rev-vdW-DF2 run on rhodium replacing one tantalum atom 0.6 Å below the nitrogen-terminated (10-11) face of ε-phase TaN finished: h_Rh above the clean-surface top atomic plane = -0.73 Å, displacement Δr of Rh from its nominal lattice site = 0.56 Å, Rh–N nearest-neighbour distance = 2.07 Å, Rh–Ta nearest-neighbour distance = 2.55 Å, AIM atomic charge q_Rh = -0.03 e, greatest distance moved by a host atom = 0.18 Å
rev-vdW-DF2 run on single Rh-for-Zr substitution 1.1 Å under the terminating Si plane of ZrSi2(021), b > a > c finished: h_Rh above the clean-surface top atomic plane = -1.54 Å, displacement Δr of Rh from its nominal lattice site = 0.56 Å, Rh–Si nearest-neighbour distance = 2.39 Å, AIM atomic charge q_Rh = -0.80 e, greatest distance moved by a host atom = 0.62 Å
rev-vdW-DF2 run on Rh in place of one Al atom in the top plane of the Al/Rh-terminated RhAl(110) surface finished: h_Rh above the clean-surface top atomic plane = 0.01 Å, displacement Δr of Rh from its nominal lattice site = 0.01 Å, Rh-to-nearest-Rh distance = 2.66 Å, Rh–Al nearest-neighbour distance = 2.82 Å, AIM atomic charge q_Rh = -0.33 e, greatest distance moved by a host atom = 0.17 Å
rev-vdW-DF2 run on Al/Sc-terminated Al3Sc(111) with one outermost Al atom replaced by Rh, Rh moves off-site on relaxation finished: h_Rh above the clean-surface top atomic plane = -1.04 Å, displacement Δr of Rh from its nominal lattice site = 2.01 Å, Rh–Al nearest-neighbour distance = 2.41 Å, AIM atomic charge q_Rh = -2.85 e, greatest distance moved by a host atom = 0.56 Å